First-principles data

orthorhombic La$_3$YCu$_2$ intermetallic (Pmc2$_1$, No. 26) by DFT (r2SCAN) -> ΔE$_f$ -0.12 eV atom⁻¹
Pd5InBi2 (I4/mmm) by DFT (r2SCAN) -> ΔE$_f$ -0.29 eV atom⁻¹